We ran harmonic transition-state theory on r2SCAN+rVV10//rev-vdW-DF2 on the reaction Ru(acac)3* → Ru(CH3C(O)CHC(CH2)O)(acac)2* + H* on Ru(0001) precovered with 0.6 acac per nm² (1.59 nm² cell, acac: acetylacetonate) (remark: the same calculation in rev-vdW-DF2 missed its lab check on clean surfaces' barriers; any barrier to entering the layer is left out; may be too fast, as any rise to the separated fragments isn't counted) and found that its log10 of the reactive sticking probability at 300 °C, assuming no blocking by the layer is 0.0.

When the reaction NH3* → NH2* + H* on Mo(110) precovered with 6.2 Br per nm² (1.12 nm² cell) is calculated with harmonic transition-state theory on r2SCAN+rVV10//rev-vdW-DF2 (remark: the same calculation in rev-vdW-DF2 missed its lab check on clean surfaces' barriers; any barrier to entering the layer is left out), the log10 of the reactive sticking probability at 300 °C, assuming no blocking by the layer is -1.2.